## wurtzite BeO in P63mc, Sb on Be's site, in the growth that favours it most, with chemical potentials relative to the elements of 0 eV for Sb and -3.61 eV for Be
r2SCAN with HSE06 band edges results
remark: not converged with the cell's size; an unsure finite-size correction; not checked against measurements
formation energy at the VBM for charge state +3: -3.19 eV
formation energy at the VBM for charge state +2: -0.36 eV
formation energy at the VBM for charge state -3: 31.13 eV
formation energy at the VBM for charge state -4: 40.11 eV
formation energy at the VBM for charge state -5: 49.30 eV

## amorphous In-Ga-Zn-O (In:Ga:Zn = 2:1:2), O atom (bonded to 1 In and 2 Ga at 1.85 to 2.28 Å), undefected host, quenched structure no. 3
HSE06 on r2SCAN geometries results
remark: such values missed their lab check; a learned potential made the glass; the sign means little, as η is near 1
C_Q(¹⁷O): -3.79 MHz

## the gas-phase ion-pair formation e⁻ + Pt(C2H4)(CO)2 → Pt(CO)2⁻ + C2H4⁺ + e⁻
ωB97M-V//ωB97X-D3(BJ) results
remark: not checked against measurements
thermodynamic energy threshold E$_{thr}$ at 0 K: 10.54 eV

## a-HfO$_2$ with a surface OH coverage of 6.7 per nm², tetrakis(tert-butoxo)hafnium adsorbed on a full inhibitor layer of acetic acid (bound by AcOH + OH* → C2H3O2* + H2O; 6.7 per nm²), lateral cell area: 1.19 nm²
rev-vdW-DF2//r2SCAN+rVV10 results
remark: not checked against measurements; crowded by its periodic images; one patch of a glass that a learned potential made
molecular ΔE$_{ads}$ (negative for binding): -1.06 eV